First-principles data

orthorhombic Ca-Cu-Sn compound CaCuSn (Pnma, orthorhombic) | r2SCAN meta-GGA | density of states at the Fermi level 0.44 per eV per atom
HfPt5Al (P4/mmm) | r2SCAN meta-GGA | density of states at the Fermi level 0.29 per eV per atom
tetragonal Y-Cu-Ga-Al compound YCu<sub>2</sub>GaAl (P4/nmm, tetragonal) | r2SCAN meta-GGA | density of states at the Fermi level 0.47 per eV per atom
orthorhombic Ca-Cu compound CaCu (Pnma, orthorhombic) | r2SCAN meta-GGA | density of states at the Fermi level 0.49 per eV per atom
monoclinic Y<sub>6</sub>Ge<sub>2</sub>SiSe<sub>3</sub> (C2/m, monoclinic) | r²SCAN+rVV10 | density of states at the Fermi level 0.14 per eV per atom
rhombohedral Mg-Zn-Ga compound Mg<sub>12</sub>Zn<sub>6</sub>Ga (R-3, rhombohedral) | r2SCAN meta-GGA | density of states at the Fermi level 0.34 per eV per atom
orthorhombic Mg-Ni-Sn compound Mg<sub>6</sub>Ni<sub>2</sub>Sn (Immm, orthorhombic) | r2SCAN meta-GGA | density of states at the Fermi level 0.41 per eV per atom
orthorhombic Sr-Pt-Ga compound Sr<sub>3</sub>PtGa<sub>2</sub> (Pnma, orthorhombic) | r2SCAN meta-GGA | density of states at the Fermi level 0.79 per eV per atom